Computed values

r²SCAN+rVV10 gives Li$_2$SrSnTe$_4$ [I$\bar{4}$2m] a density of 4.79 g/cm3, a formation energy ΔE$_{cp}$ relative to the most competing phases of 21 meV per atom and a cohesive energy per atom of 3.34 eV/atom.
r²SCAN gives Ba$_3$Ga$_4$O$_9$ [P$\bar{1}$] a density of 5.17 g/cm3, a formation energy ΔE$_{cp}$ relative to the most competing phases of -19 meV per atom and a cohesive energy per atom of 5.22 eV/atom.